[rev-vdW-DF2] ScBr₃ adsorbed on the CH₃CH(CH₂)CH₃-precovered (3.4 nm⁻²), Al/Sc-terminated Al₃Sc(111) surface, 1.16 nm² cell (remark: the layer rearranges into a higher form than its reference, and a lower one may exist): shortest adsorbate-to-substrate Sc–Al bond distance = 2.85 Å, shortest adsorbate-to-substrate Br–Sc bond distance = 2.73 Å, longest scandium-bromine bond length in the adsorbate = 2.63 Å